Calculations on Pd5Ga3 (Pbam) with r²SCAN yield an enthalpy of formation of -0.6 eV atom⁻¹. With r²SCAN, we obtain for CaMgN2H2 (No. 156) an enthalpy of formation of -0.7 eV atom⁻¹. With r²SCAN+rVV10, we obtain for ThC2 (C2/c) an enthalpy of formation of -0.4 eV atom⁻¹. Experiment gives ThC2 (monoclinic, C2/c) a formation enthalpy of -117.2 kJ/mol (298 K). With r²SCAN, we obtain for LuCuSeS (P3m1) an enthalpy of formation of -1.4 eV atom⁻¹. With r²SCAN, we obtain for Mo3BeC4 (No. 166) an enthalpy of formation of 0.0 eV atom⁻¹. With r²SCAN, we obtain for SrRh2As2 (I4/mmm) an enthalpy of formation of -0.9 eV atom⁻¹. With r²SCAN, we obtain for K2PbBe2F8 (No. 166) an enthalpy of formation of -3.2 eV atom⁻¹. With r²SCAN, we obtain for NaMg4(AsO4)3 (No. 122) an enthalpy of formation of -2.2 eV atom⁻¹.